DFT results

Calculations on TaW₂MoAs₄ [No. 38] with DFT (PBEsol) yield an elastic Debye temperature of 407.0 K.
As measured, Ru (P63/mmc) has a Debye temperature of 600 K (hexagonal). With DFT-LDA, we obtain for hcp Ru an elastic Debye temperature of 581.5 K.